[AM05] Zn3Mg5O8 (R3m), +0.5% biaxial strain in the (0001) plane: theoretical band gap = 1.85 eV
[PBEsol] Y2ScInN4 (R3m): hole effective mass (harmonic mean over directions) = 0.422 m₀
[PBE] cubic GaN, +0.75% uniaxial strain along [111]: lattice parameter a = 4.557 Å, ρ = 5.878 g cm⁻³, mean nearest-neighbour distance = 1.971 Å, shortest Ga–neighbor distance in the first coordination shell = 1.971 Å, maximum first-shell Ga–neighbour separation r_max = 1.979 Å, mean lateral strain ε_lat = -0.124 % [measured: unstrained GaN (zincblende, F-43m): a = 4.5 Å (298 K), density 6.095 g/cm³]
[PET-OMat-S+D3(BJ) (machine-learned potential)] HfZr2S5Se (P3m1) (remark: without LO-TO splitting): highest phonon wavenumber at q = 0 (without LO–TO splitting) = 346 cm-1